Computed values

Zr2Ta3Hg2C4 (P-3m1, no. 164) / DFT-r2SCAN / volume 14 Å3/atom